{"formula": "amorphous InGaZnO4", "case": "O atom (bonded to 1 In and 2 Ga; 3.15 Å from the defect) at an O vacancy (charge 0; the missing O was bonded to 2 Ga and 1 Zn; nearest metals Ga at 1.6 Å, Ga at 1.6 Å, Zn at 2.0 Å, Zn at 3.8 Å and In at 3.8 Å)", "xc": "DFT (r2SCAN)", "remark": "not checked against measurements; a learned potential made the glass; with the core hole its sign may differ", "initial-state O 1s core-level shift (CLS) from the mean O binding energy in the defect-free film [eV]": 0.45, "initial-state O 1s core-level binding energy shift relative to the same atom in the defect-free structure [eV]": 0.10}